According to r²SCAN+rVV10, an unsupported ultrathin film of rutile-phase TiO2 (P42/mnm) consisting of 6 cation planes parallel to (110) ((2×1) surface supercell, unpassivated, 1 Be_Ti + 1 V_O per 38 Å², dopants in the top cation layer) (remark: not checked against measurements; the k-mesh can miss a band edge) has an ionisation potential of the dopant-side surface of 7.73 eV, an energy from the valence band maximum to the vacuum level at the far face of 7.63 eV, an electron affinity (EA) at the face closest to the dopants of 5.39 eV, an electron affinity (E_vac − E_C), far face of 5.29 eV and a theoretical bandgap (counting any surface states) of 2.34 eV.

According to one-shot HSE06 on r²SCAN+rVV10 orbitals and geometries, a substrate-free ZrO2 film 6 cation layers thick, cut parallel to the (001) plane of the monoclinic P21/c crystal ((2×1) surface supercell, unpassivated, 1 Zn_Zr + 1 V_O per 54 Å², dopants in the top cation layer) (remark: not checked against measurements; the k-mesh can miss a band edge) has an ionisation potential of the dopant-side surface of 8.02 eV, an energy from the valence band maximum to the vacuum level at the far face of 8.60 eV, an electron affinity (EA) at the face closest to the dopants of 2.76 eV, an electron affinity (E_vac − E_C), far face of 3.34 eV and a theoretical bandgap (counting any surface states) of 5.26 eV.

At the HSE06 on r²SCAN+rVV10 geometries level, a freestanding GaN thin film with (0001) orientation and 3 cation layers derived from the wurtzite structure (P63mc) (2×2 cell, adsorbates: OH⁻ (positive face) and H⁺ (negative face), coverage 3 per 35 Å² on each face) (remark: not checked against measurements; sensitive to the arrangement of H; the k-mesh can miss a band edge) shows a surface ionization energy at the positive end of the polarization of 5.53 eV and an electron affinity of the positive polar surface of 2.43 eV.

At the r²SCAN+rVV10 level, an unsupported ultrathin film of rutile-phase TiO2 (P42/mnm) consisting of 10 cation planes parallel to (001) (4 × (one O → 2 F) per face, 2×2 cell, 84 Å²) (remark: not checked against measurements; the k-mesh can miss a band edge) shows a mean ionization potential (IP) of the top and bottom surfaces of 8.75 eV, an average electron affinity (EA) of the top and bottom surfaces of 6.25 eV and a theoretical bandgap (counting any surface states) of 2.50 eV.

According to r²SCAN+rVV10, a polar o-phase (Pca21) ZrO2 (001) film with 6 layers of metal ions and vacuum on both sides (P ∥ c, 1×2 supercell of area 53 Å², 2 OH⁻/H⁺ adsorbate pairs on the +/− polar faces, 2 In on Zr sites plus 1 V_O, dopants in the first cation layer at the − face) (remark: not checked against measurements; sensitive to the arrangement of H; the k-mesh can miss a band edge) has a surface ionization energy at the positive end of the polarization of 6.51 eV, a VBM depth below the vacuum level of the negative polar face of 5.69 eV, an electron affinity of the positive polar surface of 3.40 eV, an EA of the negatively polarized surface of 2.58 eV and a theoretical bandgap (counting any surface states) of 3.11 eV.

According to r²SCAN+rVV10, a polar o-phase (Pca21) Hf0.5Zr0.5O2 (100) film with 6 layers of metal ions and vacuum on both sides (polar axis c, Hf and Zr in alternate planes, 1×2 cell, bare, doped with 1 Y for Hf and 1 interstitial H per 51 Å² cell, dopants in the outermost cation layer at the face with the lower vacuum level before doping) (remark: not checked against measurements; the doped film is only metastable; the k-mesh can miss a band edge) has a vacuum level minus VBM at the face whose vacuum level was higher before doping of 7.59 eV, a surface ionization energy, face with the lower undoped-film vacuum level of 6.15 eV, an EA on the side with the higher vacuum level before dopant incorporation of 3.54 eV, an EA on the side with the lower vacuum level before dopant incorporation of 2.10 eV and a theoretical bandgap (counting any surface states) of 4.05 eV.

According to r²SCAN+rVV10, an isolated slab with 6 metal-atom layers built from bulk non-polar Pbcn ZrO2 in the (100) orientation (orientation given in the axes of a 5.0 × 5.6 × 5.2 Å cell, both faces clean) (remark: not checked against measurements; the Pbcn crystal isn't quite a minimum; it may have no barrier to the lower form; only metastable; the k-mesh can miss a band edge) has a mean ionization potential (IP) of the top and bottom surfaces of 7.06 eV and an average electron affinity (EA) of the top and bottom surfaces of 3.30 eV.

According to one-shot HSE06 on r²SCAN+rVV10 orbitals and geometries, a free-standing (001) film of 6 cation layers cut from polar orthorhombic (Pca21) Hf0.5Zr0.5O2 (polar axis c, Hf and Zr in alternate planes, 1×2 cell, with 2 × (OH⁻ added on the positive face and H⁺ added on the negative face), doped with 1 Ce for Hf per 53 Å² cell, dopants in the outermost cation layer at the polarization's negative face) (remark: not checked against measurements; sensitive to the arrangement of H; the k-mesh can miss a band edge) has a surface ionization energy at the positive end of the polarization of 7.49 eV, a VBM depth below the vacuum level of the negative polar face of 7.06 eV, an electron affinity of the positive polar surface of 2.85 eV, an EA of the negatively polarized surface of 2.42 eV and a theoretical bandgap (counting any surface states) of 4.64 eV.

At the r²SCAN+rVV10 level, an isolated slab with 6 metal-atom layers built from bulk P42/nmc ZrO2 in the (101) orientation (indexed on a 3.6 × 3.6 × 5.2 Å cell, 2 H2O adsorbed on each face, 2 Gd substituting for Zr and 1 O vacancy per 45 Å² cell, dopants in the central layers) (remark: not checked against measurements; sensitive to the arrangement of H; the k-mesh can miss a band edge; 4f levels left out) shows an ionisation energy on the higher-vacuum-level side of 6.88 eV, an ionisation energy on the lower-vacuum-level side of 6.50 eV, an electron affinity (E_vac − E_C), higher-E_vac face of 2.67 eV, an electron affinity (EA) on the lower-vacuum-level side of 2.29 eV and a theoretical bandgap (counting any surface states) of 4.21 eV.

According to r²SCAN+rVV10, an unsupported 6-cation-layer slab model of the (100) surface of cubic fluorite CeO2 (Fm-3m) (-2% in-plane biaxial strain, unpassivated) (remark: the same calculation in HSE06 missed its lab check; the k-mesh can miss a band edge) has an ionisation potential from the bulk valence band maximum averaged over the two faces of 7.66 eV.

At the r²SCAN+rVV10 level, a (001)-cut slab of θ-Al2O3 (C2/m) with 4 cationic layers and vacuum on both sides (orientation given in the axes of a 11.8 × 2.9 × 5.6 Å cell, both faces clean) (remark: the same calculation in HSE06 missed its lab check; it may have no barrier to the lower form; only metastable; the k-mesh can miss a band edge) shows an ionization energy from the bulk VBM at the surface with the higher vacuum level of 9.89 eV and an ionization energy from the bulk VBM at the surface with the lower vacuum level of 7.52 eV.

At the r²SCAN+rVV10 level, a substrate-free ZrO2 film 6 cation layers thick, cut parallel to the (001) plane of the monoclinic P21/c crystal (p(2×1), clean surfaces, 2 Nd on Zr sites plus 1 O vacancy per 54 Å², dopants one cation layer below the surface) (remark: not checked against measurements; includes a lasting rearrangement of the host; the k-mesh can miss a band edge; 4f levels left out) shows an ionisation potential of the dopant-side surface of 7.61 eV, an energy from the valence band maximum to the vacuum level at the far face of 8.12 eV, an electron affinity (EA) at the face closest to the dopants of 3.42 eV, an electron affinity (E_vac − E_C), far face of 3.94 eV and a theoretical bandgap (counting any surface states) of 4.18 eV.

According to r²SCAN+rVV10, a β-Ga2O3 film (C2/m phase, (100) orientation, free-standing, 6 cation layers) (indexed on a 12.2 × 3.0 × 5.8 Å cell, 2×1 cell, bare, doped with 2 N for O and 1 O vacancy per 35 Å² cell, dopants in the outermost cation layer) (remark: not checked against measurements; the k-mesh can miss a band edge) has an ionisation potential of the dopant-side surface of 6.57 eV, an energy from the valence band maximum to the vacuum level at the far face of 5.80 eV, an electron affinity (EA) at the face closest to the dopants of 5.14 eV, an electron affinity (E_vac − E_C), far face of 4.36 eV and a theoretical bandgap (counting any surface states) of 1.43 eV.

At the r²SCAN+rVV10 level, a substrate-free HfO2 film 8 cation layers thick, cut parallel to the (110) plane of the monoclinic P21/c crystal (3 HCl adsorbed on each surface per 38 Å² cell) (remark: the same calculation in HSE06 missed its lab check; sensitive to the arrangement of H; the k-mesh can miss a band edge) shows an ionisation potential from the bulk valence band maximum averaged over the two faces of 8.82 eV.

At the r²SCAN+rVV10 level, a substrate-free ZrO2 film 6 cation layers thick, cut parallel to the (-111) plane of the monoclinic P21/c crystal (clean film with 2 Sc on the Zr sublattice and 1 O vacancy per cell (A = 44 Å²), Sc in the center layers) (remark: not checked against measurements; the k-mesh can miss a band edge) shows an ionisation energy on the higher-vacuum-level side of 6.85 eV, an ionisation energy on the lower-vacuum-level side of 6.73 eV, an electron affinity (E_vac − E_C), higher-E_vac face of 3.18 eV, an electron affinity (EA) on the lower-vacuum-level side of 3.06 eV and a theoretical bandgap (counting any surface states) of 3.68 eV.

According to r²SCAN+rVV10, a polar o-phase (Pca21) HfO2 (111) film with 6 layers of metal ions and vacuum on both sides (Ps ∥ c, 1×2, 2 OH⁻ added on the face the polarization points toward and 2 H⁺ on the opposite face, 1 Si for Hf per 90 Å² cell, dopants in the middle of the film) (remark: not checked against measurements; sensitive to the arrangement of H; the k-mesh can miss a band edge) has a surface ionization energy at the positive end of the polarization of 6.50 eV, a VBM depth below the vacuum level of the negative polar face of 6.24 eV, an electron affinity of the positive polar surface of 1.92 eV, an EA of the negatively polarized surface of 1.66 eV and a theoretical bandgap (counting any surface states) of 4.58 eV.

At the r²SCAN+rVV10 level, an unsupported ultrathin film of rutile-phase GeO2 (P42/mnm) consisting of 6 cation planes parallel to (101) (1 × (one O → 2 F) per face, 2×1 cell, 46 Å²) (remark: not checked against measurements; the k-mesh can miss a band edge) shows a mean ionization potential (IP) of the top and bottom surfaces of 9.38 eV, an average electron affinity (EA) of the top and bottom surfaces of 6.53 eV and a theoretical bandgap (counting any surface states) of 2.86 eV.

At the HSE06 on r²SCAN+rVV10 geometries level, an isolated (11-20)-oriented La2O3 film with 9 cation layers, taken from the hexagonal P-3m1 structure (orientation given in the axes of a 3.9 × 3.9 × 6.1 Å cell, both faces clean) (remark: this method missed its lab check; the k-mesh can miss a band edge) shows an ionisation potential from the bulk valence band maximum averaged over the two faces of 4.94 eV.

According to r²SCAN+rVV10, a free-standing (110) film of 6 cation layers cut from rutile (P42/mnm) SnO2 (2×1 cell, bare, doped with 2 Al for Sn and 1 O vacancy per 43 Å² cell, dopants in the second cation layer) (remark: not checked against measurements; the k-mesh can miss a band edge) has an ionisation potential of the dopant-side surface of 7.77 eV, an energy from the valence band maximum to the vacuum level at the far face of 7.71 eV, an electron affinity (EA) at the face closest to the dopants of 6.45 eV, an electron affinity (E_vac − E_C), far face of 6.39 eV and a theoretical bandgap (counting any surface states) of 1.32 eV.

At the one-shot HSE06 on r²SCAN+rVV10 orbitals and geometries level, a free-standing (100) slab of antipolar orthorhombic (Pbca) Hf0.5Zr0.5O2 with 6 cation layers (indexed with a = 10.0 Å, b = 5.2 Å, c = 5.1 Å, alternating Hf/Zr layers, coverage of 2 HCl per 27 Å² surface cell on each side) (remark: this method missed its lab check; sensitive to the arrangement of H; the k-mesh can miss a band edge) shows an ionisation potential from the bulk valence band maximum averaged over the two faces of 9.61 eV.

At the one-shot HSE06 on r²SCAN+rVV10 orbitals and geometries level, a substrate-free Hf0.5Zr0.5O2 film 6 cation layers thick, cut parallel to the (-111) plane of the monoclinic P21/c crystal (Hf and Zr in alternate planes, with 2 H2O taken up on each face, doped with 1 Si for Hf per 44 Å² cell, dopants in the second cation layer at the face with the higher vacuum level before doping) (remark: not checked against measurements; sensitive to the arrangement of H; the k-mesh can miss a band edge) shows a vacuum level minus VBM at the face whose vacuum level was higher before doping of 6.68 eV, a surface ionization energy, face with the lower undoped-film vacuum level of 7.31 eV, an EA on the side with the higher vacuum level before dopant incorporation of 1.27 eV, an EA on the side with the lower vacuum level before dopant incorporation of 1.90 eV and a theoretical bandgap (counting any surface states) of 5.40 eV.

According to one-shot HSE06 on r²SCAN+rVV10 orbitals and geometries, a polar o-phase (Pca21) Hf0.5Zr0.5O2 (010) film with 6 layers of metal ions and vacuum on both sides (polar axis c, Hf and Zr in alternate planes, 2×1 cell, bare, doped with 2 Gd for Hf and 1 O vacancy per 53 Å² cell, dopants in the outermost cation layer) (remark: not checked against measurements; the k-mesh can miss a band edge; 4f levels left out) has an ionisation potential of the dopant-side surface of 7.07 eV, an energy from the valence band maximum to the vacuum level at the far face of 8.85 eV, an electron affinity (EA) at the face closest to the dopants of 2.26 eV, an electron affinity (E_vac − E_C), far face of 4.04 eV and a theoretical bandgap (counting any surface states) of 4.81 eV.

At the r²SCAN+rVV10 level, a substrate-free ZrO2 film 6 cation layers thick, cut parallel to the (-111) plane of the monoclinic P21/c crystal (no adsorbates, 1 Zr → Al and 1 O → F per 44 Å² cell, dopants at the outermost cation layer) (remark: not checked against measurements; the k-mesh can miss a band edge) shows an ionisation potential of the dopant-side surface of 6.86 eV, an energy from the valence band maximum to the vacuum level at the far face of 6.84 eV, an electron affinity (EA) at the face closest to the dopants of 2.93 eV, an electron affinity (E_vac − E_C), far face of 2.92 eV and a theoretical bandgap (counting any surface states) of 3.92 eV.

At the one-shot HSE06 on r²SCAN+rVV10 orbitals and geometries level, a substrate-free Hf0.5Zr0.5O2 film 6 cation layers thick, cut parallel to the (111) plane of the monoclinic P21/c crystal (Hf/Zr planar ordering, bare, 2 La_Hf and 1 V_O per 49 Å² cell, dopants in the central layers) (remark: not checked against measurements; the k-mesh can miss a band edge) shows an ionisation energy on the higher-vacuum-level side of 7.90 eV, an ionisation energy on the lower-vacuum-level side of 7.37 eV, an electron affinity (E_vac − E_C), higher-E_vac face of 2.98 eV, an electron affinity (EA) on the lower-vacuum-level side of 2.44 eV and a theoretical bandgap (counting any surface states) of 4.93 eV.

According to r²SCAN+rVV10, a free-standing (001) film of 6 cation layers cut from polar orthorhombic (Pca21) Hf0.5Zr0.5O2 (polar axis c, Hf and Zr in alternate planes, 1×2 cell, with 2 × (OH⁻ added on the positive face and H⁺ added on the negative face), doped with 1 Mg for Hf and 1 O vacancy per 53 Å² cell, dopants in the outermost cation layer at the polarization's negative face) (remark: not checked against measurements; includes a lasting rearrangement of the host; sensitive to the arrangement of H; the k-mesh can miss a band edge) has a surface ionization energy at the positive end of the polarization of 6.65 eV, a VBM depth below the vacuum level of the negative polar face of 5.65 eV, an electron affinity of the positive polar surface of 2.64 eV, an EA of the negatively polarized surface of 1.64 eV and a theoretical bandgap (counting any surface states) of 4.01 eV.

According to r²SCAN+rVV10, a substrate-free HfO2 film 6 cation layers thick, cut parallel to the (111) plane of the monoclinic P21/c crystal (bare film, 1 Hf replaced by La with 1 H at interstitial sites per 49 Å², dopants one cation layer below the surface) (remark: not checked against measurements; the k-mesh can miss a band edge) has an ionisation potential of the dopant-side surface of 6.54 eV, an energy from the valence band maximum to the vacuum level at the far face of 6.83 eV, an electron affinity (EA) at the face closest to the dopants of 2.36 eV, an electron affinity (E_vac − E_C), far face of 2.65 eV and a theoretical bandgap (counting any surface states) of 4.18 eV.

According to one-shot HSE06 on r²SCAN+rVV10 orbitals and geometries, a freestanding GaN thin film with (0001) orientation and 7 cation layers derived from the wurtzite structure (P63mc) (2×2 cell, 3 OH⁻ on the positive face and 3 H⁺ on the negative face, 1 In substituting Ga per 35 Å² cell, dopants in the outermost cation layer of the positive face) (remark: not checked against measurements; sensitive to the arrangement of H; the k-mesh can miss a band edge) has a surface ionization energy at the positive end of the polarization of 5.56 eV, a VBM depth below the vacuum level of the negative polar face of 4.48 eV, an electron affinity of the positive polar surface of 2.71 eV, an EA of the negatively polarized surface of 1.64 eV and a theoretical bandgap (counting any surface states) of 2.84 eV.

According to one-shot HSE06 on r²SCAN+rVV10 orbitals and geometries, a polar o-phase (Pca21) ZrO2 (001) film with 6 layers of metal ions and vacuum on both sides (Ps ∥ c, 1×2, 2 OH⁻ added on the face the polarization points toward and 2 H⁺ on the opposite face, 1 Ta for Zr with 1 N for O per 53 Å² cell, dopants in the first cation layer at the face the polarization points toward) (remark: not checked against measurements; includes a lasting rearrangement of the host; sensitive to the arrangement of H; the k-mesh can miss a band edge) has a surface ionization energy at the positive end of the polarization of 7.42 eV, a VBM depth below the vacuum level of the negative polar face of 6.64 eV, an electron affinity of the positive polar surface of 2.58 eV, an EA of the negatively polarized surface of 1.79 eV and a theoretical bandgap (counting any surface states) of 4.84 eV.

At the one-shot HSE06 on r²SCAN+rVV10 orbitals and geometries level, a free-standing (001) slab of antipolar orthorhombic (Pbca) ZrO2 with 6 cation layers (clean film indexed on a 10.1 × 5.3 × 5.1 Å cell, 1 Ge_Zr per 53 Å² surface supercell, dopants just beneath the outermost cation layer) (remark: not checked against measurements; the k-mesh can miss a band edge) shows an ionisation potential of the dopant-side surface of 8.41 eV, an energy from the valence band maximum to the vacuum level at the far face of 7.44 eV, an electron affinity (EA) at the face closest to the dopants of 3.63 eV, an electron affinity (E_vac − E_C), far face of 2.66 eV and a theoretical bandgap (counting any surface states) of 4.78 eV.

According to one-shot HSE06 on r²SCAN+rVV10 orbitals and geometries, an isolated slab with 6 metal-atom layers built from bulk P42/nmc Hf0.5Zr0.5O2 in the (101) orientation (indexed on a 3.6 × 3.6 × 5.2 Å cell, Hf and Zr in alternate planes, bare, 2 Lu for Hf and 1 O vacancy per 45 Å² cell, dopants in the outermost cation layer) (remark: not checked against measurements; the doped film is only metastable; the k-mesh can miss a band edge; 4f levels left out) has an ionisation potential of the dopant-side surface of 7.44 eV, an energy from the valence band maximum to the vacuum level at the far face of 7.76 eV, an electron affinity (EA) at the face closest to the dopants of 1.92 eV, an electron affinity (E_vac − E_C), far face of 2.24 eV and a theoretical bandgap (counting any surface states) of 5.52 eV.

At the one-shot HSE06 on r²SCAN+rVV10 orbitals and geometries level, a polar o-phase (Pca21) Hf0.5Zr0.5O2 (100) film with 6 layers of metal ions and vacuum on both sides (polar axis ∥ c, Hf–Zr alternating planes, 1×2 cell, bare, 2 Sm on Hf and 1 V_O per 51 Å² cell, dopants at the outermost cation layer of the lower-vacuum-level face (as found before doping)) (remark: not checked against measurements; the doped film is only metastable; the k-mesh can miss a band edge; 4f levels left out) shows a vacuum level minus VBM at the face whose vacuum level was higher before doping of 8.36 eV, a surface ionization energy, face with the lower undoped-film vacuum level of 6.82 eV, an EA on the side with the higher vacuum level before dopant incorporation of 3.40 eV, an EA on the side with the lower vacuum level before dopant incorporation of 1.86 eV and a theoretical bandgap (counting any surface states) of 4.96 eV.